Q: What does r2SCAN meta-GGA give for the (0001) surface of Y2Cu15 (space group R-3m) (slab: large)?
A: The r²SCAN adsorption energy of H is -0.14 eV, the r²SCAN adsorption energy of S is -1.22 eV and the E_ads(H) − E_ads(S) (r2SCAN) is 1.08 eV.

Q: What does r2SCAN meta-GGA give for the (10-10) surface of Ba3Ir (space group P63/mcm)?
A: The r²SCAN adsorption energy of H is -0.52 eV, the r2SCAN-calculated adsorption energy E_ads for CO is -1.68 eV and the difference in adsorption energy (H minus CO) at the r2SCAN level is 1.16 eV.

Q: What does r2SCAN meta-GGA give for the (001) surface of Ta3Au (space group P4/nmm) (slab: large)?
A: The r²SCAN adsorption energy of H is -0.07 eV.

Task: estimate the r2SCAN meta-GGA result for the (010) Ir₁₀Cu₂Au₁₆Be₁₂Cd₂Al₃ surface (space group Cm).
Answer: r²SCAN adsorption energy of H 0.08 eV, r²SCAN adsorption energy of O 2.02 eV and E_ads(H) − E_ads(O) (r2SCAN) -1.95 eV

Task: estimate the r2SCAN meta-GGA result for the (001) TiGeSb surface (space group P4/nmm) (slab: large).
Answer: r²SCAN adsorption energy of H -0.09 eV, r2SCAN-calculated adsorption energy E_ads for CH₃ 0.40 eV and difference in adsorption energy (H minus CH₃) at the r2SCAN level -0.49 eV

Q: What does r2SCAN meta-GGA give for the (11-20) Co₃Ge₂Sb surface (space group P6/mmm) (slab: large)?
A: The r²SCAN adsorption energy of H is -0.63 eV, the r²SCAN adsorption energy of Cl is -1.90 eV and the E_ads(H) − E_ads(Cl) (r2SCAN) is 1.26 eV.

Q: What does r2SCAN meta-GGA give for the (221) CoNi₄Al₃ surface (space group Cmmm) (slab: large)?
A: The r²SCAN adsorption energy of H is -0.82 eV.

Task: estimate the r2SCAN meta-GGA result for the (310) RuB₂ surface (space group C2/m).
Answer: r²SCAN adsorption energy of H -0.54 eV, r²SCAN adsorption energy of S -1.91 eV and E_ads(H) − E_ads(S) (r2SCAN) 1.36 eV

Task: estimate the r2SCAN meta-GGA result for the (001) surface of Pd5Hg2Sb (space group P4/mmm) (slab: large).
Answer: r²SCAN adsorption energy of H -0.25 eV, r²SCAN adsorption energy of S -0.50 eV and E_ads(H) − E_ads(S) (r2SCAN) 0.25 eV

Task: estimate the r2SCAN meta-GGA result for the (001) surface of Nb3Cu2Tl2 (space group P4/nmm).
Answer: r²SCAN adsorption energy of H 0.89 eV

Q: What does r2SCAN meta-GGA give for the (0001) NaMgPt₆Ag₂B₂ surface (space group P6/mmm) (slab: large)?
A: The r²SCAN adsorption energy of H is -0.40 eV, the r²SCAN adsorption energy of S is -1.14 eV and the E_ads(H) − E_ads(S) (r2SCAN) is 0.75 eV.

Q: What does r2SCAN meta-GGA give for the (11-20) CuAsTe surface (space group P-3m1) (slab: large)?
A: The r²SCAN adsorption energy of H is -0.18 eV.

Q: What does r2SCAN meta-GGA give for the (0001) Hf₃Au₂B₄ surface (space group P-3m1) (slab: large)?
A: The r²SCAN adsorption energy of H is 0.13 eV.

Task: estimate the r2SCAN meta-GGA result for HfSi (space group I4₁/amd) (slab: large).
Answer: r²SCAN adsorption energy of H -0.36 eV and r²SCAN adsorption energy of N -1.32 eV

Q: What does r2SCAN meta-GGA give for Ti₂Cu₂GeSi (space group P4/nmm) (remark: −0.45 eV on another face)?
A: The r²SCAN adsorption energy of H is -0.08 eV.

Q: What does r2SCAN meta-GGA give for Ti₂CN (space group I4₁/amd)?
A: The r²SCAN adsorption energy of H is 0.05 eV.

Task: estimate the r2SCAN meta-GGA result for the (001) ordered Ni₂Ge₀.₅Si₀.₅ surface (space group P2₁/m).
Answer: r²SCAN adsorption energy of H -0.51 eV, r²SCAN adsorption energy of Cl -1.22 eV and E_ads(H) − E_ads(Cl) (r2SCAN) 0.71 eV

Q: What does r2SCAN meta-GGA give for the (20-1) WAs₂ surface (space group C2/m)?
A: The r²SCAN adsorption energy of H is -0.18 eV, the r2SCAN-calculated adsorption energy E_ads for OH is 0.05 eV and the difference in adsorption energy (H minus OH) at the r2SCAN level is -0.24 eV.

Q: What does r2SCAN meta-GGA give for the (001) Ni₂TlPb₂Bi₄ surface (space group Pmn2₁) (slab: large)?
A: The r²SCAN adsorption energy of H is 0.46 eV.

Q: What does r2SCAN meta-GGA give for the (100) ordered Hf₀.₅Ti₂.₅N₂ surface (space group C2/m)?
A: The r²SCAN adsorption energy of H is -0.99 eV, the r2SCAN-calculated adsorption energy E_ads for OH is -1.89 eV and the difference in adsorption energy (H minus OH) at the r2SCAN level is 0.91 eV.

Q: What does r2SCAN meta-GGA give for the (001) Zr₂SiSeS surface (space group P4/nmm) (slab: large)?
A: The r²SCAN adsorption energy of H is 0.27 eV, the r2SCAN-calculated adsorption energy E_ads for CO is -0.80 eV and the difference in adsorption energy (H minus CO) at the r2SCAN level is 1.07 eV.

Q: What does r2SCAN meta-GGA give for the (021) HfAlSi surface (space group Cmcm) (slab: large)?
A: The r²SCAN adsorption energy of H is -0.95 eV.

Task: estimate the r2SCAN meta-GGA result for the (0001) RuPt₂Au₂ surface (space group R-3m) (slab: large).
Answer: r²SCAN adsorption energy of H 0.21 eV, r2SCAN-calculated adsorption energy E_ads for OOH 4.64 eV and difference in adsorption energy (H minus OOH) at the r2SCAN level -4.44 eV

Task: estimate the r2SCAN meta-GGA result for the (001) Ni₃Pt₇B surface (space group Cmcm) (slab: large).
Answer: r²SCAN adsorption energy of H -0.57 eV, r2SCAN-calculated adsorption energy E_ads for OH -1.30 eV and difference in adsorption energy (H minus OH) at the r2SCAN level 0.73 eV